First-principles data

ωB97X-D3(BJ) predicts that gaseous GeMe(OH)3⁺ (doublet, cation of: trihydroxy(methyl)germane) has a Ge-C distance of 2.255 Å, a Ge-O distance (center to ligand) of 1.719 Å, a C-Ge-O angle of 100 degrees and a O-Ge-O angle of 117 degrees.

ωB97X-D3(BJ) gives gaseous GeMeCl3⁺ (doublet, cation of: trichloro(methyl)germane) a Ge-C distance of 2.256 Å, a Ge-Cl distance (center to ligand) of 2.068 Å, a C-Ge-Cl angle of 100 degrees and a Cl-Ge-Cl angle of 117 degrees.

PBE0-D3(BJ) predicts that gaseous Ge(tBu)Cl3 has a Ge-C distance (centre to ligand) of 1.963 Å, a Ge-Cl distance (centre to ligand) of 2.142 Å, an intrinsic atomic orbital charge on the central Ge of 0.99 e and a Bader charge on the central Ge of 1.80 e.

ωB97X-D3(BJ) predicts that gaseous GeMeCl2⁻ (singlet, anion of: dichloro(methyl)germanium) has a Ge-C distance of 2.011 Å, a Ge-Cl distance (center to ligand) of 2.324 Å, a smallest C-Ge-Cl angle of 93 degrees, a largest C-Ge-Cl angle of 94 degrees and a Cl-Ge-Cl angle of 98 degrees.

ωB97X-D3(BJ) gives gaseous GeEtCl3 (name: trichloro(ethyl)germane) a Ge-C distance (center to ligand) of 1.928 Å, a Ge-Cl distance (center to ligand) of 2.131 Å, a smallest C-Ge-Cl angle of 111 degrees, a largest C-Ge-Cl angle of 112 degrees, a smallest Cl-Ge-Cl angle of 107 degrees and a largest Cl-Ge-Cl angle of 108 degrees.

PBE0-D3(BJ) gives gaseous GeMe3(NSi2H6) (NSi2H6: disilylamido) a Ge-C distance (centre to ligand) of 1.944 Å, a Ge-N distance (centre to ligand) of 1.872 Å, an intrinsic atomic orbital charge on the central Ge of 1.12 e and a Bader charge on the central Ge of 1.76 e.

PBE0-D3(BJ) predicts that gaseous Ge(CH2tBu)Cl3 has a Ge-C distance (centre to ligand) of 1.939 Å, a Ge-Cl distance (centre to ligand) of 2.139 Å, an intrinsic atomic orbital charge on the central Ge of 1.02 e and a Bader charge on the central Ge of 1.83 e.

ωB97X-D3(BJ) predicts that gaseous GeMeBr3⁺ (doublet, cation of: tribromo(methyl)germane) has a Ge-C distance of 1.913 Å, a shortest Ge-Br distance (center to ligand) of 2.217 Å, a longest Ge-Br distance (center to ligand) of 2.348 Å, a smallest Br-Ge-Br angle of 76 degrees, a largest Br-Ge-Br angle of 111 degrees and a smallest Br-Ge-C angle of 114 degrees.

ωB97X-D3(BJ) predicts that gaseous GeMe3I⁺ (doublet, cation of: iodotrimethylgermane) has a Ge-C distance (center to ligand) of 1.923 Å, a Ge-I distance of 2.723 Å, a smallest C-Ge-C angle of 117 degrees, a largest C-Ge-C angle of 118 degrees, a smallest C-Ge-I angle of 96 degrees and a largest C-Ge-I angle of 101 degrees.

ωB97X-D3(BJ) gives gaseous GeMe3I (name: iodotrimethylgermane) a Ge-C distance (center to ligand) of 1.942 Å, a Ge-I distance of 2.516 Å, a C-Ge-C angle of 112 degrees and a C-Ge-I angle of 107 degrees.

ωB97X-D3(BJ) gives gaseous GeMeI (name: iodo(methyl)germanium) a Ge-C distance of 1.981 Å, a Ge-I distance of 2.531 Å and a C-Ge-I angle of 96 degrees.

PBE0-D3(BJ) predicts that gaseous Ge(CF3)4 has a Ge-C distance (centre to ligand) of 2.005 Å, an intrinsic atomic orbital charge on the central Ge of 0.71 e and a Bader charge on the central Ge of 1.54 e.

ωB97X-D3(BJ) gives gaseous GeMe2F⁻ (singlet, anion of: fluorodimethylgermanium) a Ge-C distance (center to ligand) of 2.032 Å, a Ge-F distance of 1.864 Å, a C-Ge-C angle of 94 degrees and a C-Ge-F angle of 95 degrees.

ωB97X-D3(BJ) gives gaseous GeMe(OMe)2⁺ (singlet, cation of: dimethoxo(methyl)germanium) a Ge-C distance (center to ligand) of 1.902 Å, a shortest Ge-O distance (center to ligand) of 1.692 Å, a longest Ge-O distance (center to ligand) of 1.702 Å, a smallest C-Ge-O angle of 120 degrees, a largest C-Ge-O angle of 127 degrees and a O-Ge-O angle of 113 degrees.

ωB97X-D3(BJ) predicts that gaseous Ge(CF3)⁺ (singlet, rearranged, cation of: (trifluoromethyl)germanium) has a Ge-C distance of 2.366 Å.

ωB97X-D3(BJ) predicts that gaseous GeMe(OH)2⁻ (singlet, anion of: dihydroxo(methyl)germanium) has a Ge-C distance of 2.028 Å, a shortest Ge-O distance (center to ligand) of 1.884 Å, a longest Ge-O distance (center to ligand) of 1.898 Å, a smallest C-Ge-O angle of 92 degrees, a largest C-Ge-O angle of 97 degrees and a O-Ge-O angle of 97 degrees.